r2SCAN+rVV10 gives Ag$_2$TlIBr$_2$ [No. 11] a magnitude of the I quadrupole coupling constant of 496 MHz and a highest NQR transition frequency for I of 147 MHz.
r2SCAN + spin-orbit coupling predicts that YAcAs$_2$O$_8$ [No. 82] has an E$_g$ (r2SCAN+SOC) of 4.63 eV.